{"compound": "LiLaTl", "space_group": "P-6m2", "system": "(10-11) surface", "method": "r2SCAN meta-GGA", "remark": "on the Li side of (10−11), next to La and Li", "barrier to splitting adsorbed CH4 in r2SCAN [eV]": 1.14, "barrier to splitting gaseous CH4 in r2SCAN [eV]": 1.02, "energy of CH4's fragments side by side in r2SCAN [eV]": 0.08, "transition-state energy for splitting CH4 in r2SCAN [eV]": 1.02}
{"compound": "TiCdAl₂ (212)", "space_group": "P4/mmm", "method": "r2SCAN meta-GGA", "work function [eV]": 4.21}